Compound & Space group & Case & Method & Remark & Surface energy [J/m²] \\
\hline
MnAs & Pnma & (001) surface, 11.9 Å film & MACE-MPA-0 (machine-learned potential) & - & 0.98 \\
WC-type tantalum mononitride(11-20) & - & 10.2 Å film & PBEsol & - & 3.47 \\
L12 ZrIr$_{3}$(111) & Pm-3m & 6.9 Å film & LDA & - & 3.15 \\
trigonal Cd1 Se3 Zn2(11-20) & P3m1 & 6.1 Å film & PET-OMAD-S (machine-learned potential) & - & 0.37 \\
pretulite (scandium orthophosphate) & - & (110) surface plane, 4.7 Å film & PBE & - & 0.73 \\
cubic nickel antimony sulfide(001) & P2$_{1}$3 & 11.9 Å film & PBE & - & 0.44 \\
cubic tin(IV) sulfide(001) & Fd-3m & 7.9 Å film & PET-MAD-S 1.6 (machine-learned potential) & - & 0.41 \\
c-boron phosphide(110) & - & 6.4 Å film & PBEsol & - & 2.17 \\
rhombohedral Pb3 S4 Se1 Sn2(11-20) & R3m & 8.5 Å film & PBE & - & 0.18 \\
RbKCl2 & R-3m & (11-20) surface, 11.3 Å film & rSCAN & doubtful: it includes the strain energy of another functional's geometry & 0.27 \\
orthorhombic hafnium germanate(100) & Cmmm & 6.5 Å film & PBE & - & 0.62 \\
trigonal Al1 As3 Ga1 In1(11-20) & P3m1 & 6.2 Å film & PBE & - & 0.57 \\
monoclinic ordered NiGe$_{0.5}$Si$_{0.5}$(001) & P2$_{1}$/m & 17.0 Å film & r²SCAN & - & 1.52 \\
HfTiO4 & I-4m2 & (100) surface, 3.9 Å film & PBE & doubtful: it includes the strain energy of another functional's geometry & 0.61 \\
rutile molybdenum dioxide(100) & P4$_{2}$/mnm & 7.0 Å film & LDA & doubtful: it includes the strain energy of another functional's geometry & 1.60 \\
orthorhombic ordered PtGe$_{0.5}$Si$_{0.5}$(100) & Pmn2$_{1}$ & 7.2 Å film & PBE & doubtful: it includes the strain energy of another functional's geometry & 1.24 \\